Computed values

Crystal, Space group, System, Method, Remark, Result, experiment
M'-YTaO4, P2/c, "neutral Y vacancy, 24-atom cell", DFT (PBE), -, net spin magnetisation per cell 3 μ_B; maximum local spin moment 0.437 μ_B, -
HfTa₂Si₆, #21, -, WC, -, electronic density of states near the Fermi level (within about 0.4 eV) 0.235 states/eV per atom, -
AlB₃N₂P₂, #11, -, PBE+D3(BJ), -, ΔHf -0.29 eV/atom, -
CdHg4S5, I-4m2, "(100) surface, 4.2 Å film", DFT (PBE), -, electron affinity χ 4.35 eV, -
Nb₄WCN₄, #156, "sulfur replacing nitrogen (site 2 of 4), substituted fraction x = 1/16", DFT (PBE), doubtful: it includes the strain energy of another functional's geometry, substitution energy 2.25 eV, -
α-Ti, P63/mmc, "(11-20) surface, 4.3 Å film", MACE-MPA-0 (machine-learned potential), -, E_surf 1.77 J/m², Ti (P63/mmc): mean surface energy = 1.7 J/m²
beta-Si₃N₄, #176, "oxygen replacing nitrogen (site 2 of 2), dopant: O, 4.17%", r2SCAN+rVV10, doubtful, net spin magnetisation per cell 0.416 μ_B; maximum local spin moment 0.019 μ_B, -
PbSnSe₂, #166, -, DFT (PBE), -, average volume per atom 28.9 Å³/atom, -
Mg3Zn2O5, Immm, "(001) surface, 15.1 Å film", DFT (PBE), -, electron affinity χ 4.48 eV, -
ordered Ge₀.₁₂₅Si₀.₈₇₅, #146, "arsenic replacing germanium, substituted fraction x = 1/4", DFT (PBEsol), -, substitution energy 0.10 eV, -
(001) MgO surface, -, t_film = 4.2 Å, HSE06@PBE, -, ionisation energy 6.51 eV, MgO (Fm-3m): ionisation energy = 9.1 eV (UPS)
ordered Ge₀.₈₇₅Si₀.₁₂₅, #12, -, DFT (PBE), -, ΔHf 0.02 eV/atom, -